Computed values

| compound | space group | system | theory | remark | result |
|---|---|---|---|---|---|
| CGeSi2 | No. 160 | - | revPBE | doubtful: it includes the strain energy of another functional's geometry | enthalpy of formation 0.40 eV atom⁻¹ |
| Ga3InS2Te2 | No. 156 | I substituting for Te (ITe) (site 2 of 2), substituted fraction x = 1/8 | PBE+D3(BJ) | - | unit-cell edge length a 3.923 Å; unit-cell parameter c 16.26 Å; mean distance between the dopant and its 3 nearest neighbours 2.795 Å; change in cell volume per atom -0.115 % |